{"compound": "CsRb2Ta3O6(BO3)2", "space_group": "Amm2", "method": "r²SCAN", "heat of formation [eV atom⁻¹]": -2.83}